First-principles data

- Ti5Au2Al (space group I4/mmm): r2SCAN ωp 2.90 eV, square root of the mean-square Fermi velocity 3.46 ×10⁵ m/s, interconnect figure of merit ρλ 21.7 ×10⁻¹⁶ Ω m², lowest plasma frequency ωp 1.84 eV, maximum Drude plasma frequency 3.30 eV, resistivity scaling figure of merit ρλ for the best axis 17.3 ×10⁻¹⁶ Ω m²
- Hf3GaCN (space group P-3m1): r2SCAN ωp 3.16 eV, square root of the mean-square Fermi velocity 4.38 ×10⁵ m/s, interconnect figure of merit ρλ 22.9 ×10⁻¹⁶ Ω m², lowest plasma frequency ωp 1.79 eV, maximum Drude plasma frequency 3.66 eV, resistivity scaling figure of merit ρλ for the best axis 17.4 ×10⁻¹⁶ Ω m²
- lithium ruthenium oxide LiRuO4 (space group Cmcm): r2SCAN ωp 1.11 eV, square root of the mean-square Fermi velocity 0.97 ×10⁵ m/s, interconnect figure of merit ρλ 42.7 ×10⁻¹⁶ Ω m², lowest plasma frequency ωp 0.89 eV, maximum Drude plasma frequency 1.44 eV, resistivity scaling figure of merit ρλ for the best axis 25.9 ×10⁻¹⁶ Ω m²
- Y2TaPd9 (space group P4/mmm): r2SCAN ωp 3.24 eV, square root of the mean-square Fermi velocity 7.04 ×10⁵ m/s, interconnect figure of merit ρλ 34.4 ×10⁻¹⁶ Ω m², lowest plasma frequency ωp 3.16 eV, maximum Drude plasma frequency 3.28 eV, resistivity scaling figure of merit ρλ for the best axis 31.6 ×10⁻¹⁶ Ω m²
- PtCu2Ga2 (space group C2/m): r2SCAN ωp 6.48 eV, square root of the mean-square Fermi velocity 9.01 ×10⁵ m/s, interconnect figure of merit ρλ 11.3 ×10⁻¹⁶ Ω m², lowest plasma frequency ωp 5.64 eV, maximum Drude plasma frequency 7.55 eV, resistivity scaling figure of merit ρλ for the best axis 8.43 ×10⁻¹⁶ Ω m²
- Cr2Rh3Pt4 (space group C2/m): r2SCAN ωp 3.05 eV, square root of the mean-square Fermi velocity 2.15 ×10⁵ m/s, interconnect figure of merit ρλ 12.6 ×10⁻¹⁶ Ω m², lowest plasma frequency ωp 2.93 eV, maximum Drude plasma frequency 3.18 eV, resistivity scaling figure of merit ρλ for the best axis 11.3 ×10⁻¹⁶ Ω m²
- TaW5Mo3 intermetallic (space group P-1): r2SCAN ωp 6.02 eV, square root of the mean-square Fermi velocity 7.56 ×10⁵ m/s, interconnect figure of merit ρλ 10.9 ×10⁻¹⁶ Ω m², lowest plasma frequency ωp 5.87 eV, maximum Drude plasma frequency 6.28 eV, resistivity scaling figure of merit ρλ for the best axis 9.98 ×10⁻¹⁶ Ω m²
- tantalum nickel silicide TaNi9Si2 (space group P4/mmm): r2SCAN ωp 2.28 eV, square root of the mean-square Fermi velocity 2.63 ×10⁵ m/s, interconnect figure of merit ρλ 26.3 ×10⁻¹⁶ Ω m², lowest plasma frequency ωp 1.23 eV, maximum Drude plasma frequency 2.65 eV, resistivity scaling figure of merit ρλ for the best axis 19.8 ×10⁻¹⁶ Ω m²
- YScMgRu (space group P4mm): r2SCAN ωp 3.42 eV, square root of the mean-square Fermi velocity 4.43 ×10⁵ m/s, interconnect figure of merit ρλ 19.6 ×10⁻¹⁶ Ω m², lowest plasma frequency ωp 2.96 eV, maximum Drude plasma frequency 4.19 eV, resistivity scaling figure of merit ρλ for the best axis 13.0 ×10⁻¹⁶ Ω m²
- barium platinum arsenide Ba2PtAs3 (space group Fmmm): r2SCAN+rVV10 ωp 2.77 eV, square root of the mean-square Fermi velocity 4.21 ×10⁵ m/s, interconnect figure of merit ρλ 30.4 ×10⁻¹⁶ Ω m², lowest plasma frequency ωp 1.39 eV, maximum Drude plasma frequency 3.82 eV, resistivity scaling figure of merit ρλ for the best axis 18.5 ×10⁻¹⁶ Ω m²
- Sc2FeCu (space group Fm-3m): r2SCAN ωp 3.72 eV, square root of the mean-square Fermi velocity 3.02 ×10⁵ m/s, interconnect figure of merit ρλ 11.8 ×10⁻¹⁶ Ω m²
- strontium lanthanum arsenide SrLa2As2 (space group P4/mbm): r2SCAN+rVV10 ωp 1.38 eV, square root of the mean-square Fermi velocity 2.45 ×10⁵ m/s, interconnect figure of merit ρλ 68.3 ×10⁻¹⁶ Ω m², lowest plasma frequency ωp 1.24 eV, maximum Drude plasma frequency 1.62 eV, resistivity scaling figure of merit ρλ for the best axis 50.9 ×10⁻¹⁶ Ω m²